tetragonal RuV<sub>8</sub> (space group I4/mmm, #139) by r2SCAN+SOC (remark: doubtful: it includes the strain energy of another functional's geometry) → heat of formation -0.18 eV per atom
La2Rh2Bi (space group P4/mbm), (100) surface, 3.8 Å film by PBEsol+DMFT → largest lasting magnetic moment of any d shell in the paramagnetic regime 0.052 μ_B, instantaneous d-shell moment (maximum over sites) 1.188 μ_B, mass enhancement factor 1.066